First-principles data

r2SCAN+D3(BJ) run on tin tungsten molybdenum sulfide SnW2MoS8 (space group Pmm2, no. 25), In_W (site 1 of 2), 1 in 4 finished: DOS within ~0.4 eV of EF = 0.382 states/eV per atom
HSE06 run on Y-Zn-Al compound Y2ZnAl (space group Amm2, no. 38), neutral Y_i, 24-atom cell finished: DOS within ~0.4 eV of EF = 0.644 states/eV per atom
r²SCAN run on PbFCl-type CeOCl (space group P4/nmm), neutral Li interstitial, 24-atom cell (remark: doubtful: the cells may be in different spin or electronic states, so their differences needn't come from the stated change) finished: DOS within ~0.4 eV of EF = 0.518 states/eV per atom, spin polarization near the Fermi level = 95.33 %
r2SCAN+SOC run on barium lanthanum titanium oxide BaLaTi2O6 (space group P4/mmm, no. 123), Hf_Ba, 1 in 4 finished: DOS within ~0.4 eV of EF = 0.384 states/eV per atom
r²SCAN run on BaAg2Al (space group P63/mmc), Au substituting for Ag, 1 in 16 finished: DOS within ~0.4 eV of EF = 0.513 states/eV per atom
LDA run on niobium gold carbide Nb2AuC (space group P63/mmc, no. 194), N_C, 1 in 8 finished: DOS within ~0.4 eV of EF = 0.542 states/eV per atom
HSE06 run on Ta7NbN4 (space group P3m1), neutral Ta interstitial, 48-atom cell finished: DOS within ~0.4 eV of EF = 0.362 states/eV per atom
r²SCAN run on Zr6C5O (space group C2/m) finished: DOS within ~0.4 eV of EF = 0.209 states/eV per atom, G_VRH = 174.4 GPa, Hill-averaged Young's modulus = 416.6 GPa, polycrystalline Poisson's ratio ν (Hill average) = 0.195, aggregate compressional wave velocity VP = 8.300 km/s, shear sound speed (polycrystalline) = 5.111 km/s
PBEsol run on Ir-Sn compound IrSn2 (space group Fm-3m, no. 225), Ti_Sn, 1 in 16 finished: DOS within ~0.4 eV of EF = 0.440 states/eV per atom
HSE06 run on Ge18S18AsSe17, sheet finished: DOS within ~0.4 eV of EF = 0.164 states/eV per atom
r²SCAN run on Lu2SeS (space group P4/mmm, no. 123) finished: DOS within ~0.4 eV of EF = 0.403 states/eV per atom, G_VRH = 40.36 GPa, Hill-averaged Young's modulus = 106.8 GPa, LuS–LuSe mixing energy (Fm-3m endmembers as reference) = 28.25 meV per atom, polycrystalline Poisson's ratio ν (Hill average) = 0.324
PBEsol run on Hf6Zr2Mn (space group P-62m), neutral Hf-on-Zr antisite, 27-atom cell finished: DOS within ~0.4 eV of EF = 1.133 states/eV per atom
HSE06 run on Ru-Cd compound RuCd6 (space group Fm-3m, no. 225) finished: DOS within ~0.4 eV of EF = 0.349 states/eV per atom
LDA run on Ir-Al compound IrAl3 (space group P63/mmc, no. 194), Co_Al (11-fold site), 16.7% Co finished: DOS within ~0.4 eV of EF = 0.521 states/eV per atom
r²SCAN run on Sc2NO (space group R-3m, no. 166), W_Sc, 1 in 26 finished: DOS within ~0.4 eV of EF = 0.256 states/eV per atom
HISS run on YScAl4 (space group F-43m) finished: DOS within ~0.4 eV of EF = 0.415 states/eV per atom
r²SCAN run on HfTe (space group P-6m2), neutral Hf-on-Te antisite, 36-atom cell finished: DOS within ~0.4 eV of EF = 0.358 states/eV per atom
HSE12s run on TaTiHf2S2Te5Se (space group Pm, no. 6) finished: DOS within ~0.4 eV of EF = 0.347 states/eV per atom
HSE06 run on Pd-Au compound Pd8Au3 (space group C2/m, no. 12), Pt_Au (next to 12 Pd), 1 in 9 (remark: doubtful: the cells may differ in a second way, such as a distortion that only some of them made, so their differences needn't come from the stated change) finished: DOS within ~0.4 eV of EF = 0.923 states/eV per atom
HISS run on Sc2HfZn6 (space group P6/mmm), neutral Sc-on-Zn antisite, 27-atom cell finished: DOS within ~0.4 eV of EF = 0.399 states/eV per atom
HSE06+D3(BJ) run on tungsten molybdenum rhenium selenide WMo2ReSe8 (space group Pm, no. 6) finished: DOS within ~0.4 eV of EF = 0.278 states/eV per atom
r²SCAN run on barium lanthanum antimonide BaLaSb (space group I4/mmm, no. 139) finished: DOS within ~0.4 eV of EF = 1.054 states/eV per atom
r2SCAN+D3(BJ) run on titanium tantalum carbide TiTa5C3 (space group R3, no. 146), neutral O_i, 36-atom cell finished: DOS within ~0.4 eV of EF = 0.344 states/eV per atom
r2SCAN+D3(BJ) run on Mg-V-Pd compound MgV2Pd9 (space group P4/mmm, no. 123) finished: DOS within ~0.4 eV of EF = 0.856 states/eV per atom, spin polarization near the Fermi level = 36.34 %, maximum site-projected spin moment = 1.500 μB
HSE06 run on Pt2Sn2S3Se5 (space group P3m1, no. 156), Ga_Pt (next to 6 Se), 1 in 6 finished: DOS within ~0.4 eV of EF = 0.130 states/eV per atom
AM05 run on Nb5BGe3 (space group P63/mcm, no. 193), neutral V_Nb (17-fold site), 36-atom cell finished: DOS within ~0.4 eV of EF = 0.472 states/eV per atom
PBEsol+D3(BJ) run on NiAs-type AlP (space group P63/mmc), Se substituting for P, 1 in 18 (remark: doubtful) finished: DOS within ~0.4 eV of EF = 0.097 states/eV per atom
r²SCAN run on rhodium gallium germanide Rh2Ga2Ge (space group P-3m1, no. 164), neutral Rh_Ge, 30-atom cell finished: DOS within ~0.4 eV of EF = 0.505 states/eV per atom
vdW-DF-cx run on Zr-Ti-Ga compound Zr2TiGa2 (space group C2/m, no. 12), Ta_Ti, 1 in 7 finished: DOS within ~0.4 eV of EF = 0.938 states/eV per atom
MVS run on platinum gold boride PtAuB2 (space group F222, no. 22) finished: DOS within ~0.4 eV of EF = 0.269 states/eV per atom
r2SCAN+SOC run on lanthanum nickel gold germanide La2NiAu3Ge4 (space group P-4m2, no. 115), neutral V_Ge (site 1 of 3), 30-atom cell finished: DOS within ~0.4 eV of EF = 0.486 states/eV per atom
HSE06 run on NbIr (space group Pmma), Ga substituting for Ir (site 1 of 2), 1 in 12 (remark: doubtful: the average over energy may be far from the value at the Fermi level itself, and can even change the other way) finished: DOS within ~0.4 eV of EF = 0.633 states/eV per atom